Calculated properties

crystal & symmetry & theory & result \\
\hline
SrAg2Sb2 & P4/nmm, no. 129 & r²SCAN+rVV10 & bulk modulus B 62 GPa \\
monoclinic Rb2KScF6 & - & r²SCAN & ratio of bulk to shear moduli (K/G) 2.76; P-wave velocity V_P 4.12 km s⁻¹; transverse wave speed c_T 2.04 km s⁻¹; average elastic wave velocity v_m 2.29 km s⁻¹; Debye temp. 259 K; minimum phonon thermal conductivity 0.66 W/m·K \\
Y4GeSbSe2 & P2/m, no. 10 & r²SCAN+rVV10 & average net Bader charge per Y atom 1.74 e; average net Bader charge per Ge atom -2.12 e; average net Bader charge per Sb atom -1.80 e; average net Bader charge per Se atom -1.53 e \\
Y3Cu5Al6 & Pmmn, no. 59 & r²SCAN & resistivity × MFP, worst axis 53.0 ×10⁻¹⁶ Ω m² \\